Q: What does HSE06 give for Rb2Ba4Ti2O9 (I4/m, #87)?
A: The calculated minimum direct energy gap is 4.81 eV.

Q: What does a learned potential (on structures that it relaxed and DFT didn't) give for V3Si2O8 (P21/c, #14) (ion: Cu, by: interstitial, directions: 1)?
A: The lowest barrier to long-range interstitial Cu migration from a machine-learned interatomic potential is 3.00 eV.

Q: What does r²SCAN give for ZnTi3N2 (P63/mmc, #194)?
A: The formation enthalpy is -1.41 eV/atom.

Q: What does the study of a defect (r2SCAN, against HSE06's band edges, with one trapped carrier's self-interaction removed) give for a beryllium-for-aluminum substitution in InAlS3 (P61, #169)?
A: The formation energy of the defect with the Fermi level at mid-gap, under growth conditions that favour it is 0.56 eV.